We ran HSE06-D3(BJ)//r2SCAN+rVV10 on the etch step *NH + HI(g) → I (on 1 Ga) + *NH-H (HI splitting its H-I bond) on GaN(10-10), with one OH on each top Ga and one H on each top N (0.99 nm² cell) and found that its calculated gap of the thin slab with its surface states (before the step) is 3.84 eV, its highest occupied level of the slab (before the step, relative to vacuum) is -7.14 eV, its lowest unoccupied level of the slab (before the step, relative to vacuum) is -3.30 eV, its calculated gap of the thin slab with its surface states (after the step, with any gaseous product gone) is 3.49 eV, its highest occupied level of the slab (after the step, with any gaseous product gone, relative to vacuum) is -7.20 eV and its lowest unoccupied level of the slab (after the step, with any gaseous product gone, relative to vacuum) is -3.71 eV.